Crystal; Case; Method; Calculated widest gap near the Fermi level [eV]; Calculated gap between filled and empty levels [eV]
Th2S2SeH2; 2D sheet; hybrid DFT (HSE06); 3.659; 3.659